Computed values

formula, space group, case, experiment, functional, remark, result
K4Ti9O20, C2, -, -, r2SCAN+U, -, formation energy per atom -3.09 eV per atom
RhCuSi, Pnma, -, -, r2SCAN, -, net spin moment 0.00 μB/atom
monoclinic Co2CaGeO6, C2/m, -, -, r2SCAN, -, net spin moment 0.00 μB/atom
Sr2CdSb2, Cmc21, (010) surface, -, r2SCAN+rVV10, -, surface energy γ 0.73 J m⁻²
Gd3Si2B2, Immm, -, -, r2SCAN, -, bulk modulus 103 GPa
Bi6TeO12, C2/m, -, -, HSE06, -, calculated Eg^dir 3.69 eV
monoclinic MoLiF4, P2_1/c, -, -, r2SCAN+U+rVV10, -, bulk modulus 59 GPa
tetragonal B4As3P, I-42m, temperature: 300, -, Boltzmann equation in the hybrid HSE06, -, "average lattice thermal conductivity at 300 K (HSE06) 360.1 W/(m·K); lowest principal lattice thermal conductivity (LTC) at 300 K from an HSE06 phonon BTE calculation 339.70 W/(m·K); anisotropy factor κ_lat(max)/κ_lat(min) at T = 300 K from the BTE with the HSE06 hybrid functional 1.09; average fractional linewidth Γ/ω at T = 300 K from the HSE06 phonon BTE 0.10 %; ratio of coherences' conductivity κC to total lattice thermal conductivity at 300 K (Boltzmann equation, HSE06) 0.00 %"
PbSbPS, R3m, (10-17) surface, -, r2SCAN, -, surface energy γ 0.32 J m⁻²
NbTe3Br, C2/c, temperature: 300, -, r2SCAN+rVV10, -, "κL,c(300 K) from DFT (r2SCAN) + phonon BTE 5.19 W/(m·K)"
triclinic Re2Mo4PbSe8, P-1, -, -, "r2SCAN, on the structure from r2SCAN+rVV10, of the electrons alone, at long wavelengths", -, refractive index from the r2SCAN meta-GGA 3.939; r2SCAN birefringence 0.159
Cd2SeS, P-4m2, "temperature: 300, grain: 50", -, r2SCAN, -, "largest principal value of the r2SCAN BTE lattice thermal conductivity tensor at 300 K 8.70 W/(m·K); average LTC at 300 K excluding isotope scattering, from r2SCAN Boltzmann transport calculations 8.82 W/(m·K); Γ_4ph/Γ_total of heat-carrying phonons at 300 K (r2SCAN, BTE) 36.7 %; r2SCAN BTE mean free path Λ50 at 50% thermal conductivity accumulation at 300 K 212.3 nm; κ_lat along the a axis at 300 K from the phonon Boltzmann equation in r2SCAN 8.70 W/(m·K); lattice thermal cond. κ_latt ∥ b (T = 300 K, r2SCAN, Boltzmann eq.) 8.70 W/(m·K)"
cubic CdSe, F-43m, carriers: holes, -, "a model fitted to full electron-phonon transport (PBEsol, on bands fitted to HSE06's, with spin-orbit coupling)", -, "highest direction-averaged hole power factor (PF), modeled by a fit to full matrix elements 10 μW/(cm K²)"
Cu2ZnSnSe4, I-42m, (001) surface, -, r2SCAN, -, E_vac − E_VBM 4.92 eV
Pt7I8Br6, Cmce, -, -, r2SCAN+rVV10, -, "r2SCAN BTE mean free path Λ50 at 50% thermal conductivity accumulation at 300 K 25.0 nm; Γ_4ph/Γ_total of heat-carrying phonons at 300 K (r2SCAN, BTE) 8.3 %"
tetragonal Pt5Pd3Se8, P-4, -, -, HSE06, -, formation energy per atom -0.49 eV per atom
PbBi3, R-3m, no spin, -, r2SCAN+rVV10, -, cell volume per atom 34.5 Å^3/atom
tetragonal CrCdTe2, I-42d, (101) surface plane, -, r2SCAN, -, surface energy γ 0.41 J m⁻²
Na4ScAs, P4/nmm, (111) surface, -, r2SCAN, -, workfunction 2.87 eV
orthorhombic Be2SiO4, Pmn2_1, -, "Be2SiO4 (phenacite, R-3): bulk modulus 212.8 GPa (single crystal, 298 K, adiabatic)", r2SCAN, -, bulk modulus 139 GPa
monoclinic YBaK2Se3I, P2_1/m, -, -, r2SCAN, -, bulk modulus 24 GPa
CuB3SeS3, Immm, -, -, r2SCAN, -, calculated band gap 1.01 eV
HgCdO2, C2/m, -, -, r2SCAN+rVV10, -, bulk modulus 69 GPa
rhombohedral LuNaO2, R-3m, -, -, HSE06, -, cell volume per atom 13.2 Å^3/atom
monoclinic Be10Mn4MgAs10, C2/m, -, -, MS2, -, cell volume per atom 15.3 Å^3/atom
monoclinic GaKS2, C2/c, -, -, "r2SCAN with the gap of HSE06, with independent particles", -, 193 nm k value of the film 1.15; refractive index n of the film at 193 nm 2.67
rhombohedral FeOHF, R3m, (11-20) surface plane, -, r2SCAN+rVV10, -, surface energy γ 0.79 J m⁻²
Nb3Ag, P4/mmm, (110) surface, -, r2SCAN+rVV10, -, surface energy γ 2.27 J m⁻²
monoclinic Ta2Ti2O9, C2/m, -, -, HSE06, -, calculated band gap 4.34 eV
cubic Bi3Yb4, I-43d, -, -, PBEsol, -, shear modulus 27 GPa; elastic modulus 68 GPa
WAs2, C2/m, -, -, r2SCAN+rVV10, -, net spin moment 0.00 μB/atom
tetragonal PdBeSe2, P-4m2, (001) surface plane, -, r2SCAN, may be polar, surface energy γ 0.78 J m⁻²